Simulation summary

AlCu (Pm-3m) was studied in r²SCAN, where its average DOS within approximately ±0.2 eV of the Fermi level equals 0.290 states/eV per atom. Within SCAN, AgInPCl (P-6m2) (at a pressure of 2 GPa) is found to have an average DOS within approximately ±0.2 eV of the Fermi level of 0.454 states/eV per atom and a mean Fermi speed of 5.679 10⁵ m/s. Mg2Pb (P-3m1) was studied in r²SCAN, where its average DOS within approximately ±0.2 eV of the Fermi level equals 0.329 states/eV per atom. Ag5InSn2 (Pmm2) (at 1 GPa) was studied in PBE+D3(BJ), where its average DOS within approximately ±0.2 eV of the Fermi level equals 0.285 states/eV per atom. Within GGA-PBE, NaSn2As2 (R-3m) (at 3 GPa) is found to have an average DOS within approximately ±0.2 eV of the Fermi level of 0.329 states/eV per atom. Within GGA-PBEsol, Mn5Co4Ni (P4/mmm) is found to have an average DOS within approximately ±0.2 eV of the Fermi level of 0.844 states/eV per atom, a spin polarization near EF of 63.20 % and a largest local magnetic moment (spin contribution) of 3.161 Bohr magnetons. TaVS5 (Pmm2) (+0.75% shear deformation between [100] and [010]) was studied in PBE+D3(BJ), where its average DOS within approximately ±0.2 eV of the Fermi level equals 0.268 states/eV per atom, its strain energy equals 0.079 meV per atom and its tangential stress equals 0.146 GPa. lanthanum vanadite (Pm-3m) was studied in GGA-PBE, where its average DOS within approximately ±0.2 eV of the Fermi level equals 0.555 states/eV per atom. AgCo2Sn (F-43m) was studied in GGA-PBE, where its average DOS within approximately ±0.2 eV of the Fermi level equals 1.367 states/eV per atom, its mean Fermi speed equals 2.134 10⁵ m/s, its spin polarization near EF equals -72.40 % and its largest local magnetic moment (spin contribution) equals 1.612 Bohr magnetons. TiTa2NbC4 (P2/m) ((001) plane strained biaxially by -0.75%) was studied in GGA-PBE, where its average DOS within approximately ±0.2 eV of the Fermi level equals 0.336 states/eV per atom. ordered Si0.5Ge0.2Sn0.3 (R3m) (-4.5% equibiaxial strain in (0001), other strain components zero) was studied in GGA-PBE (remark: doubtful), where its average DOS within approximately ±0.2 eV of the Fermi level equals 0.211 states/eV per atom. Ti2CO2 (I4/mmm) (at a pressure of 6 GPa) was studied in LDA (remark: doubtful), where its average DOS within approximately ±0.2 eV of the Fermi level equals 0.144 states/eV per atom. Hf3TiN4 (R-3m) (+2% biaxial strain in the (0001) plane) was studied in optB88-vdW, where its average DOS within approximately ±0.2 eV of the Fermi level equals 0.339 states/eV per atom, its strain energy equals 12.70 meV per atom and its average in-plane stress (tensile positive) equals 8.738 GPa. Within MS2, gallium (Cmce) is found to have an average DOS within approximately ±0.2 eV of the Fermi level of 0.205 states/eV per atom. ZrMo3N4 (P-3m1) (at a pressure of 3 GPa) was studied in r²SCAN, where its average DOS within approximately ±0.2 eV of the Fermi level equals 0.367 states/eV per atom. NiAg (P-6m2) was studied in WC (remark: doubtful), where its average DOS within approximately ±0.2 eV of the Fermi level equals 1.081 states/eV per atom and its spin polarization near EF equals -53.46 %. ThCu2Ge2 (I4/mmm) was studied in r²SCAN+SOC, where its average DOS within approximately ±0.2 eV of the Fermi level equals 0.314 states/eV per atom. Within LDA, PdNiSi (P-62m) is found to have an average DOS within approximately ±0.2 eV of the Fermi level of 0.238 states/eV per atom. Within GGA-PBEsol, ordered Cd0.5Zn2.5P2 (P-42m) (remark: doubtful) is found to have an average DOS within approximately ±0.2 eV of the Fermi level of 0.123 states/eV per atom. Within GGA-PBEsol, Ti4AlN5 (R-3m) is found to have an average DOS within approximately ±0.2 eV of the Fermi level of 0.299 states/eV per atom. CoNi3Si2 (P-3m1) was studied in LDA, where its average DOS within approximately ±0.2 eV of the Fermi level equals 0.553 states/eV per atom. ordered ScVGe0.5Si0.5 (P4mm) (under uniaxial strain of +2% in the [100] direction) was studied in GGA-PBEsol, where its average DOS within approximately ±0.2 eV of the Fermi level equals 0.990 states/eV per atom, its spin polarization near EF equals 0.90 % and its largest local magnetic moment (spin contribution) equals 0.133 Bohr magnetons. Within GFN1-xTB (tight binding), a sheet of NbWS2Se2 (-0.75% biaxial strain in its plane) is found to have an average DOS within approximately ±0.2 eV of the Fermi level of 0.721 states/eV per atom, a strain energy of 0.851 meV per atom and an average in-plane stress (tensile positive) of -0.722 N/m. ordered Na0.5Li0.5FeP (P4mm) (+1% equibiaxial strain in (001), other strain components zero) was studied in SCAN, where its average DOS within approximately ±0.2 eV of the Fermi level equals 0.393 states/eV per atom. Co2C (Pnnm) was studied in WC, where its average DOS within approximately ±0.2 eV of the Fermi level equals 0.930 states/eV per atom. RuNbO4 (Cmmm) was studied in LDA, where its average DOS within approximately ±0.2 eV of the Fermi level equals 0.699 states/eV per atom and its largest local magnetic moment (spin contribution) equals 0.003 Bohr magnetons. Within GGA-PBEsol, Ti2AlAs3 (P-6m2) is found to have an average DOS within approximately ±0.2 eV of the Fermi level of 0.467 states/eV per atom. Within SCAN, PbHgSeTe (R3m) is found to have an average DOS within approximately ±0.2 eV of the Fermi level of 0.245 states/eV per atom and a mean Fermi speed of 6.031 10⁵ m/s. SrV2As2 (P-3m1) (on the lattice of SrMn2As2) was studied in GGA-PBEsol, where its average DOS within approximately ±0.2 eV of the Fermi level equals 0.631 states/eV per atom and its largest local magnetic moment (spin contribution) equals 0.680 Bohr magnetons. B2AlP2N (P3m1) was studied in GGA-PBEsol, where its average DOS within approximately ±0.2 eV of the Fermi level equals 0.258 states/eV per atom. Within revPBE+D3, InAlNSb (R3m) is found to have an average DOS within approximately ±0.2 eV of the Fermi level of 0.240 states/eV per atom. Within optB88-vdW, ThCr2Si2-type Ba122 (under uniaxial strain of +1.6% in the [001] direction) is found to have an average DOS within approximately ±0.2 eV of the Fermi level of 0.648 states/eV per atom.